Within r²SCAN + spin-orbit coupling, tetragonal Cu2GaInSe4 in I-42m is found to have a valence-band spin-splitting energy of 8 meV, an α (VB spin splitting) of 1.0 eV Å, a SOC-induced conduction-band spin splitting of 7 meV and a k-linear conduction-band spin-splitting coefficient of 1.1 eV Å.
Within HSE, monoclinic CdCuS2Tl in P2/c is found to have a theoretical smallest direct gap of 2.58 eV, a theoretical Eg^SOC of 1.91 eV and a theoretical SOC-corrected minimum direct gap of 2.47 eV.
Within r²SCAN, trigonal Al2CuNi3Zr2 in P3m1 is found to have a density of states at the Fermi level of 0.36 per eV per atom.
Within r²SCAN, orthorhombic BaReH9 (barium nonahydridorhenate) in Cmcm is found to have a me* of 1.20 m_0.